First-principles data

compound  space group  case  theory  result
In<sub>5</sub>GaN<sub>5</sub>As  Cm  -  DFT (r2SCAN)  density of states N(E) averaged over approximately E<sub>F</sub> ± 0.4 eV 0.063 states/eV per atom
MnP-type ZrTe  Pnma  +3% [010]/[001] shear strain  OFR2  density of states N(E) averaged over approximately E<sub>F</sub> ± 0.2 eV 0.410 states/eV per atom; strain energy 3.345 meV atom⁻¹; τ<sub>shear</sub> 1.474 GPa
Li<sub>3</sub>NbS<sub>2</sub>Se<sub>2</sub>  Cc  Cc-ordered, unlike-pair fraction 67%  DFT (r2SCAN)  electron effective mass m* 1.76 m_0
NbMoPt6  P4/mmm  -  DFT (PBEsol)  formation energy from the elements -0.34 eV atom⁻¹